Computed values

compound; space group; case; theory; result
MgCd6Te7; Imm2; -; DFT-r2SCAN; "cell parameter a 4.633 Å; unit cell dimension b 32.39 Å; cell length c 6.536 Å"
CsKZnSn; P2₁/m; neutral Sn self-interstitial (Snᵢ), 32-site supercell, all Δμ = 0 relative to the elemental phases; r²SCAN+D3(BJ); E_form 1.1 eV
Sr₂ZnGeN; P1̄; -; r²SCAN+SOC; density of states within about 0.4 eV of the Fermi energy 0.521 states/eV per atom
Sc₂Ni₂Si(1 0 0) slab; Immm; t_film = 3.9 Å; SOGGA; WF 3.8 eV
Ti₂Ni₂Al(1 0 1) slab; P4/mbm; t_film = 9.6 Å; DFT-r2SCAN; surface energy 2.3 J/m²
SrLa₅In₆(0 0 1) slab; Immm; t_film = 8.3 Å; r²SCAN+SOC; density of states within about 0.2 eV of the Fermi energy 1.218 states/eV per atom
CoSnF₆; R3̄; -; DFT-HSE06; "theoretical largest energy gap near the Fermi level 4.102 eV; theoretical HOMO-LUMO gap 4.102 eV; maximum atom-resolved spin moment 2.795 μ_B"
TiRh2Si; I4/mmm; neutral Ti-on-Rh antisite, 32-atom cell; DFT-r2SCAN; density of states within about 0.4 eV of the Fermi energy 0.429 states/eV per atom
K2 N4 Ti1 W1; I-4, #82; neutral Ti-on-K antisite defect (site 1 of 2), supercell size: 40 atoms; DFT-r2SCAN; "theoretical largest energy gap near the Fermi level 1.242 eV; theoretical HOMO-LUMO gap 0.000 eV"
Pb₆S₅Te; P3̄m1; -; PBEsol0; "theoretical largest energy gap near the Fermi level 1.435 eV; theoretical HOMO-LUMO gap 1.435 eV"
Mg₂GeS₂Te; Cm; -; DFT-r2SCAN; "cell parameter a 6.749 Å; unit cell dimension b 3.896 Å; cell length c 9.660 Å; ρ_calc 4.092 g cm⁻³; mean nearest-neighbor separation 2.662 Å; average nearest-neighbor distance around Ge (CN = 6) 2.846 Å"
MgTi₂Pd₉; P4/mmm; neutral Pd monovacancy (V_Pd) (site 1 of 4), supercell of 48 atoms; HSEsol; density of states within about 0.4 eV of the Fermi energy 0.331 states/eV per atom